First-principles data

Formula & Space group & Case & Method & Remark & Result & experimental value \\
\hline
indium scandium aluminum nitride In3ScAl2N6 & P31m, #157 & - & r²SCAN & without LO-TO splitting & top zone-centre optical mode 698 cm-1 & - \\
strontium zirconium indium nitride Sr3Zr3In2N2 & P-4m2, #115 & - & PBEsol & - & a-axis lattice constant 4.775 Å; length of lattice vector c 9.560 Å; volumetric mass density 6.051 g cm⁻³; mean NN distance 2.520 Å; minimum first-shell distance around In 3.211 Å; longest In–X distance (X = first-shell neighbor) 3.554 Å & - \\
lead fluoride PbF4 & - & two-dimensional crystal & PBE0 & - & conduction band minimum below the vacuum level 7.3 eV & - \\
antimonselite (Sb2Se3) & - & - & r²SCAN+D3(BJ) & - & conduction-band effective mass 0.37 m_e & electron mass = 2.2 m_e \\
CeOTe & P3m1, #156 & (11-20) biaxial strain, ε = +0.8% & PBE & - & max. atomic spin moment ms 0.153 μ_B; strain energy per atom 0.306 meV per atom; average of the two in-plane principal stresses (tension taken as positive) 0.289 GPa & - \\
MnZnAl4Te8 & C2 & - & PW91 & - & max. atomic spin moment ms 4.529 μ_B & - \\
Mn2PtNi5 & Pmmm & - & r²SCAN & - & computed energy gap 0.0 eV & - \\
indium sulfide InS & - & two-dimensional crystal, uniaxial strain εyy = -0.75%, y in-plane and ⊥ shortest lattice vector & PBEsol & - & conduction-band effective mass 0.24 m_e & - \\
CoGeNiSi & Pmn21, #31 & - & revPBE & - & atomic volume 13 Å³/atom & - \\
niobium sulfide NbS2 & - & two-dimensional crystal & PBEsol & - & N(E) within ~0.4 eV of EF 0.515 states/eV per atom & - \\
Co-Ni-Al compound Co2NiAl & I4/mmm, #139 & - & rSCAN & - & N(E) within ~0.2 eV of EF 0.927 states/eV per atom; ⟨vF⟩ 2.688 10⁵ m/s; spin polarization near EF -67.49 %; max. atomic spin moment ms 1.669 μ_B & - \\
GeO6Ti2 & C222, #21 & -1.2% [100] uniaxial strain & CHGNet 0.3.0 (machine-learned potential) & - & atomic volume 19 Å³/atom & - \\